First-principles data

We ran optB88-vdW on HfCs2Cl4Br2 in C2/m (ε_biax = +2% in the (100) plane) and found that its strain-induced change in total energy is 2.461 meV per atom and its mean in-plane normal stress in the tension-positive convention is 0.583 GPa.

When W3TiCN3 in Pmm2 is calculated with r²SCAN+SOC, the density of states within about 0.2 eV of the Fermi energy is 0.259 states/eV per atom.

When SbNO in Cc (ε_biax = -0.5% in the (001) plane) is calculated with rev-vdW-DF2, the volume is 20 Å³/atom.

When MgNaBN2 in I-4m2 is calculated with DFT (PBEsol), the single-crystal elastic constant C13 is 53.42 GPa, the single-crystal elastic constant C33 is 109.9 GPa, the single-crystal elastic constant C44 is 7.45 GPa and the isotropic Poisson ratio (VRH) is 0.404.

We ran RPA@r²SCAN on BiAl2SbO8 in Cmmm and found that its E_form is -2.1 eV/atom.

We ran DFT (r2SCAN) on Sc2ZnSb in Amm2 and found that its crystallographic density D_x is 5.349 g/cm3, its mean NN distance is 2.778 Å, its unit cell dimension a is 3.992 Å, its cell length b is 4.073 Å, its cell parameter along the c axis is 10.58 Å and its average distance from the Sc site to its 7 nearest neighbors is 2.977 Å.

We ran hybrid DFT (HSE06) on PtWZr6 in I4/mmm and found that its lowest zone-centre optic mode frequency (negative when imaginary) is 103.5 cm⁻¹.

We ran hybrid DFT (HSE06) on Ir2TaMg in Pmmm and found that its E_form is -0.7 eV/atom.

When NbAg3Se2Te2 in Cmm2 is calculated with DFT (r2SCAN), the hole conductivity effective mass (directional harmonic mean) is 0.508 m₀, the arithmetic mean of the Voigt and Reuss shear moduli is 10.88 GPa, the aggregate Young's modulus Y (VRH) is 28.09 GPa, the isotropic Poisson ratio (VRH) is 0.290 and the longitudinal wave velocity of the polycrystalline aggregate is 2.588 km s⁻¹.

When AlV5 in Cmmm is calculated with vdW-DF-cx, the volume is 14 Å³/atom.

When MgRaPH in P3m1 (ε_biax = +1% in the (0001) plane) is calculated with DFT (r2SCAN), the strain-induced change in total energy is 1.580 meV per atom and the mean in-plane normal stress in the tension-positive convention is 1.089 GPa.

We ran hybrid DFT (HSE06) on SnSc3Te2 in Immm and found that its theoretical band gap is 0.0 eV.

When BiLi2NaBr6 in R-3 is calculated with DFT (PBEsol), the lowest zone-centre optic mode frequency (negative when imaginary) is 48.46 cm⁻¹, the average ε_∞ is 3.819, the mean long-wavelength refractive index is 1.954 and the birefringence Δn (n_e − n_o) is -0.227.

We ran DFT (PBEsol) on HgZn2CoMg2 in C2/m (remark: without LO-TO splitting) and found that its top zone-centre optical mode is 289 cm⁻¹.

When MnTiTe4 in P-3m1 is calculated with r²SCAN+rVV10, the density of states within about 0.2 eV of the Fermi energy is 0.489 states/eV per atom, the spin polarization near E_F is 53.44 % and the maximum local spin moment is 3.621 μ_B.

We ran hybrid DFT (HSE06) on AgLuSeTe in R-3m and found that its theoretical minimum direct energy gap is 2.408 eV and its hole conductivity effective mass (directional harmonic mean) is 0.695 m₀.

When magnesium telluride (MgTe) in F-43m (ε_biax = +1.6% in the (001) plane) is calculated with DFT (r2SCAN), the strain-induced change in total energy is 2.066 meV per atom and the mean in-plane normal stress in the tension-positive convention is 0.591 GPa.

We ran r²SCAN+D3(BJ) on RbCs3Te2 in P-4m2 and found that its low-frequency dielectric constant is 6.

We ran hybrid DFT (HSE06) on InGaB2As4 in Amm2 (remark: without LO-TO splitting) and found that its top zone-centre optical mode is 615 cm⁻¹.

When HgAl4As4Se in R3m is calculated with r²SCAN0, the theoretical band gap is 2.8 eV.

When In2MgGeN4 in I-42m is calculated with DFT (PBEsol), the conduction-band effective mass is 0.11 m₀.

We ran DFT-LDA on RhMo2Nb2Ta in I4mm (4 GPa) and found that its density of states within about 0.4 eV of the Fermi energy is 0.697 states/eV per atom.

We ran DFT (r2SCAN) on AuRhTi in C2/c (in the TiRhCu lattice) and found that its mean NN distance is 2.565 Å and its average distance from the Au site to its 12 nearest neighbors is 2.710 Å.

We ran DFT (PBEsol) on LaK2RbBr6 in R3 and found that its volume is 41 Å³/atom.